Calculated properties

hybrid DFT (HSE06) predicts that the Zn_i defect in GaAl7N8 (No. 8) (ordered structure, atoms exchanged with the bulk elements) (remark: a lower state may be missing; not checked against measurements) has a formation energy with the Fermi level at midgap of 5.81 eV, a favored charge state for the Fermi level at the gap center of 2 e, an E_form at the VBM (q = +2) of 0.58 eV, an E_form at the VBM (q = 0) of 8.19 eV and an E_form at the VBM (q = -2) of 18.37 eV.

rev-vdW-DF2 with HSE06 band edges gives the W_i defect in zinc blende GaAs (using elemental reference phases for the atomic chemical potentials) (remark: a lower state may be missing; not checked against measurements) a formation energy with the Fermi level at midgap of 4.95 eV and a favored charge state for the Fermi level at the gap center of 1 e.

r2SCAN+rVV10 with HSE06 band edges gives the N_i defect in zinc blende InP (No. 216) (using elemental reference phases for the atomic chemical potentials) (remark: a lower state may be missing; not checked against measurements) a formation energy with the Fermi level at midgap of 2.46 eV and a favored charge state for the Fermi level at the gap center of 0.00 e.

rev-vdW-DF2 with HSE06 band edges predicts that the Co_i defect in wurtzite CdS (No. 186) (using elemental reference phases for the atomic chemical potentials) (remark: a lower state may be missing; not checked against measurements) has a formation energy with the Fermi level at midgap of 1.85 eV and a favored charge state for the Fermi level at the gap center of 1 e.

r2SCAN with HSE06 band edges gives the Ge_Al defect in cubic AlAs (using elemental reference phases for the atomic chemical potentials) (remark: not checked against measurements) a formation energy with the Fermi level at midgap of 1.46 eV and a favored charge state for the Fermi level at the gap center of 1 e.

hybrid DFT (HSE06) gives the Ge_Si defect in 4H-SiC (No. 186) (Wyckoff site 2b, CN = 4 (C), d_avg = 1.89 Å, elemental reservoirs) (remark: not checked against measurements) a formation energy with the Fermi level at midgap of 1.35 eV, a favored charge state for the Fermi level at the gap center of 0.00 e and an E_form at the VBM (q = 0) of 1.35 eV.

r2SCAN with HSE06 band edges predicts that the Mg_Al defect in Al7BN8 (No. 8) (chemically ordered alloy, 4b position with a first shell of 4 N at a mean radius of 1.90 Å, each μ fixed at its elemental-phase value) (remark: a lower state may be missing; not checked against measurements) has a formation energy with the Fermi level at midgap of 1.82 eV and a favored charge state for the Fermi level at the gap center of -1 e.

rev-vdW-DF2 with HSE06 band edges predicts that interstitial Cr in alpha-GeTe (R3m) (with the pure elements as reservoirs) (remark: a lower state may be missing; not checked against measurements) has a formation energy with the Fermi level at midgap of 1.58 eV and a favored charge state for the Fermi level at the gap center of 1 e.

hybrid DFT (HSE06) gives the La_W defect in 2H-WSe2 (No. 194) (using elemental reference phases for the atomic chemical potentials) (remark: a hybrid suits this metal reservoir poorly; not checked against measurements) a formation energy with the Fermi level at midgap of 0.88 eV, a favored charge state for the Fermi level at the gap center of -1 e, an E_form at the VBM (q = -1) of 1.64 eV and an E_form at the VBM (q = -3) of 3.88 eV.

hybrid DFT (HSE06) gives the P_Si defect in B20 RuSi (using elemental reference phases for the atomic chemical potentials) (remark: an unsure finite-size correction; not checked against measurements) a formation energy with the Fermi level at midgap of 0.59 eV, a favored charge state for the Fermi level at the gap center of 1 e, an E_form at the VBM (q = +1) of 0.21 eV and an E_form at the VBM (q = 0) of 0.72 eV.

rev-vdW-DF2 with HSE06 band edges predicts that the As_Bi defect in rhombohedral Bi2Te3 (using elemental reference phases for the atomic chemical potentials) (remark: not checked against measurements) has a formation energy with the Fermi level at midgap of 0.63 eV and a favored charge state for the Fermi level at the gap center of 0.00 e.

r2SCAN with HSE06 band edges gives Br on Si's site in β-MoSi2 (P6222) (with the pure elements as reservoirs) (remark: an unsure finite-size correction; a lower state may be missing; not checked against measurements) a formation energy with the Fermi level at midgap of 5.93 eV and a favored charge state for the Fermi level at the gap center of 1 e.

rev-vdW-DF2 with HSE06 band edges predicts that the Si_Sn defect in alpha-SnO (using elemental reference phases for the atomic chemical potentials) (remark: an unsure finite-size correction; not checked against measurements) has a formation energy with the Fermi level at midgap of 0.03 eV and a favored charge state for the Fermi level at the gap center of 0.00 e.

rev-vdW-DF2 with HSE06 band edges gives the Sb_P defect in zinc blende AlP (No. 216) (using elemental reference phases for the atomic chemical potentials) (remark: not checked against measurements) a formation energy with the Fermi level at midgap of 1.64 eV and a favored charge state for the Fermi level at the gap center of 0.00 e.

r2SCAN with HSE06 band edges predicts that the Cu_i defect in yttrium aluminum garnet (Y3Al5O12) (using elemental reference phases for the atomic chemical potentials) (remark: a lower state may be missing; not checked against measurements) has a formation energy with the Fermi level at midgap of 3.88 eV and a favored charge state for the Fermi level at the gap center of 1 e.

rev-vdW-DF2 with HSE06 band edges predicts that the Mg_i defect in As2Se3 (No. 12) (using elemental reference phases for the atomic chemical potentials) (remark: a lower state may be missing; not checked against measurements) has a formation energy with the Fermi level at midgap of -1.49 eV and a favored charge state for the Fermi level at the gap center of 2 e.

rev-vdW-DF2 with HSE06 band edges gives the Co_i defect in In3AlAs4 (No. 215) (ordered structure, atoms exchanged with the bulk elements) (remark: a lower state may be missing; not checked against measurements) a formation energy with the Fermi level at midgap of 2.03 eV and a favored charge state for the Fermi level at the gap center of 1 e.

hybrid DFT (HSE06) gives the Y_Zr defect in HfZrO4 (No. 65) (using elemental reference phases for the atomic chemical potentials) (remark: a lower state may be missing; a hybrid suits this metal reservoir poorly; not checked against measurements) a formation energy with the Fermi level at midgap of 0.72 eV, a favored charge state for the Fermi level at the gap center of -1 e, an E_form at the VBM (q = +1) of 2.73 eV and an E_form at the VBM (q = -1) of 3.38 eV.

rev-vdW-DF2 with HSE06 band edges gives the Cl_O defect in bixbyite Dy2O3 (using elemental reference phases for the atomic chemical potentials) (remark: the guest's 4f shell is frozen; not checked against measurements) a formation energy with the Fermi level at midgap of 2.64 eV and a favored charge state for the Fermi level at the gap center of 1 e.

hybrid DFT (HSE06) gives the Cr_i defect in ZnTe (No. 216) (using elemental reference phases for the atomic chemical potentials) (remark: a lower state may be missing; a hybrid suits this metal reservoir poorly; not checked against measurements) a formation energy with the Fermi level at midgap of 1.35 eV, a favored charge state for the Fermi level at the gap center of 1 e, an E_form at the VBM (q = +2) of 0.02 eV and an E_form at the VBM (q = +1) of 0.18 eV.

hybrid DFT (HSE06) gives the B_i defect in 2H-MoSe2 (using elemental reference phases for the atomic chemical potentials) (remark: a lower state may be missing; not checked against measurements) a formation energy with the Fermi level at midgap of 2.56 eV, a favored charge state for the Fermi level at the gap center of -1 e, an E_form at the VBM (q = +1) of 2.15 eV, an E_form at the VBM (q = 0) of 2.57 eV and an E_form at the VBM (q = -1) of 3.26 eV.

hybrid DFT (HSE06) gives the Zn_i defect in zinc blende GaSb (using elemental reference phases for the atomic chemical potentials) (remark: an unsure finite-size correction; a lower state may be missing; not checked against measurements) a formation energy with the Fermi level at midgap of 2.04 eV, a favored charge state for the Fermi level at the gap center of 1 e, an E_form at the VBM (q = +1) of 1.60 eV and an E_form at the VBM (q = 0) of 2.05 eV.

hybrid DFT (HSE06) gives the Rh_Ti defect in anatase TiO2 (No. 141) (using elemental reference phases for the atomic chemical potentials) (remark: a hybrid suits this metal reservoir poorly; not checked against measurements) a formation energy with the Fermi level at midgap of 8.38 eV, a favored charge state for the Fermi level at the gap center of 0.00 e, an E_form at the VBM (q = +3) of 5.38 eV, an E_form at the VBM (q = +2) of 6.07 eV, an E_form at the VBM (q = +1) of 7.02 eV and an E_form at the VBM (q = 0) of 8.38 eV.

rev-vdW-DF2 with HSE06 band edges predicts that the P_Al defect in InAl7N8 (No. 8) (ordered compound, not a random alloy, Wyckoff site 2a, 4 × N at d_avg = 1.91 Å, Δμi = 0 for every element i (relative to the pure element)) (remark: not checked against measurements) has a formation energy with the Fermi level at midgap of 2.96 eV and a favored charge state for the Fermi level at the gap center of 2 e.

rev-vdW-DF2 with HSE06 band edges gives the Cl_O defect in cubic Sc2O3 (using elemental reference phases for the atomic chemical potentials) (remark: not converged with the cell's size; not checked against measurements) a formation energy with the Fermi level at midgap of 3.30 eV and a favored charge state for the Fermi level at the gap center of 1 e.

rev-vdW-DF2 with HSE06 band edges gives the Ta_Si defect in sinoite (Si2ON2) (using elemental reference phases for the atomic chemical potentials) (remark: not converged with the cell's size; not checked against measurements) a formation energy with the Fermi level at midgap of 2.52 eV and a favored charge state for the Fermi level at the gap center of 1 e.

hybrid DFT (HSE06) gives the H_i defect in cubic Y2O3 (No. 206) (using elemental reference phases for the atomic chemical potentials) (remark: a lower state may be missing; not checked against measurements) a formation energy with the Fermi level at midgap of 0.00 eV, a favored charge state for the Fermi level at the gap center of 1 e, an E_form at the VBM (q = +1) of -2.83 eV and an E_form at the VBM (q = -1) of 4.14 eV.

rev-vdW-DF2 with HSE06 band edges gives F on O's site in ferroelectric LiNbO3 (R3c) (with the pure elements as reservoirs) (remark: not checked against measurements) a formation energy with the Fermi level at midgap of -1.60 eV and a favored charge state for the Fermi level at the gap center of 1 e.

rev-vdW-DF2 with HSE06 band edges predicts that the Zn_i defect in cubic SrTiO3 (using elemental reference phases for the atomic chemical potentials) (remark: a lower state may be missing; not checked against measurements) has a formation energy with the Fermi level at midgap of 2.16 eV and a favored charge state for the Fermi level at the gap center of 2 e.

r2SCAN with HSE06 band edges predicts that the Zn_Zr defect in t-ZrO2 (dopant-favourable growth limit, (Δμ_Zn, Δμ_Zr) = (-2.18, -8.96) eV with respect to the elements) (remark: not checked against measurements) has a formation energy with the Fermi level at midgap of 0.44 eV.

rev-vdW-DF2 with HSE06 band edges predicts that the Cr_Si defect in beta-Si3N4 (using elemental reference phases for the atomic chemical potentials) (remark: not checked against measurements) has a formation energy with the Fermi level at midgap of 2.99 eV and a favored charge state for the Fermi level at the gap center of 0.00 e.

r2SCAN with HSE06 band edges gives the Ba_In defect in bixbyite In2O3 (Wyckoff site 8a, coordination number 6 with O ligands, mean distance 2.18 Å, each chemical potential equal to the energy per atom of the pure element) (remark: not converged with the cell's size; not checked against measurements) a formation energy with the Fermi level at midgap of 1.24 eV and a favored charge state for the Fermi level at the gap center of -1 e.